Computed values

HSE06 ΔSCF on r2SCAN+rVV10 geometries predicts that a C atom (in C3H5O2; bonded to 3 H and C) of reacted EtCOOH (split into C3H5O2 (on Al) and H (on O)) on clean (0001)-oriented α-Al2O3 surface (at a coverage of 0.73/nm²) (remark: other products may be lower) has a BE(C 1s) relative to E_vac of the surface prior to adsorption (single-line experimental calibration) of 290.35 eV.
PBEsol ΔSCF on r2SCAN+rVV10 geometries predicts that a C atom (in C2H7HfO3Zn; bonded to 3 H and C) of the adsorbed product of the step Hf-O-H* + ZnEt2 → Hf-O-ZnEt* + C2H6 (earlier: HfCl4 binds at O-H and loses Cl as HCl, then H2O replaces the grafted group's Cl with OH, releasing HCl (three times)) on α-cristobalite SiO2(101) with 4.9 single silanols per nm² (coverage 0.61 per nm²) (remark: its lab check passed, but had no case like this; the product may have lower forms) has a BE(C 1s) relative to E_vac of the surface prior to adsorption (single-line experimental calibration) of 290.08 eV.
RPBE ΔSCF on r2SCAN+rVV10 geometries predicts that a C atom (in C8H10O2Ru; bonded to 2 H, C and Ru; one of 2 alike) of the adsorbed product of the step Ru(dmbd)(CO)3 → Ru(dmbd)(CO)2* + CO* (dmbd = 2,3-dimethylbutadiene) on bare Ru(0001) (coverage 0.99 per nm²) (remark: its lab check passed, but had no case like this; the product may have lower forms; a charge-transfer final state, so the main line may lie higher) has a C 1s core-level binding energy relative to E_F (calibrated against one experimental peak) of 283.66 eV.
r2SCAN ΔSCF on r2SCAN+rVV10 geometries gives a C atom (in C5H9O2; bonded to H, O and 2 C) of reacted acetylacetone (enol) (turned into C5H9O2 (with H from the slab, on Si)) on Si(111) surface with each outermost Si atom capped by one H atom (at a coverage of 0.87/nm²) (remark: other products may be lower) a BE(C 1s) relative to E_vac of the surface prior to adsorption (single-line experimental calibration) of 291.06 eV.
PBEsol ΔSCF on r2SCAN+rVV10 geometries gives a C atom (in C10H9ClHf; bonded to H, 2 C and Hf, and to Mo of the surface; one of 2 alike) of reacted HfCp2Cl2 (split into C10H9ClHf (on Mo), H (on Mo) and Cl (on Mo)) on pristine Mo(110) (at a coverage of 0.89/nm²) (remark: its lab check passed, but had no case like this; other products may be lower) a C 1s core-level binding energy relative to E_F (calibrated against one experimental peak) of 284.49 eV.
PBEsol ΔSCF on r2SCAN+rVV10 geometries predicts that a C atom (in C9H17HfN2O3; bonded to H, O and 2 C; one of 2 alike) of the adsorbed product of the step O-Hf(C5H5)(NMe2)2* + O3 → O-Hf(NMe2)2(C5H5O3)* (earlier: HfCp(NMe2)3 binds at O-H and loses NMe2 as HNMe2) on hydroxylated m-HfO2(-111) with terminal and bridging OH coverages of 2.3 and 2.3 nm⁻² (at a coverage of 0.76/nm²) (remark: its lab check passed, but had no case like this; the product may have lower forms) has a BE(C 1s) relative to E_vac of the surface prior to adsorption (single-line experimental calibration) of 291.43 eV.
PBEsol ΔSCF on r2SCAN+rVV10 geometries predicts that a C atom (bonded to H, 2 C and Pt) of intact adsorbed Pt(MeCp)Me3 on bare Ir(111) (coverage 0.98 per nm²) (remark: its lab check passed, but had no case like this) has a C 1s core-level binding energy relative to E_F (calibrated against one experimental peak) of 284.09 eV.
HSE06 ΔSCF on r2SCAN+rVV10 geometries predicts that a C atom (in C2H6In; bonded to 3 H and In; one of 2 alike) of reacted InMe3 (split into C2H6In (on N) and CH3 (on Si)) on a-Si3N4 with 4.3 NH2/nm² and 4.3 NH/nm² (at a coverage of 0.86/nm²) (remark: its lab check passed, but had no case like this; one small patch, and a learned potential made the glass; the surface is metastable, as it has a lower form; other products may be lower) has a BE(C 1s) relative to E_vac of the surface prior to adsorption (single-line experimental calibration) of 288.06 eV.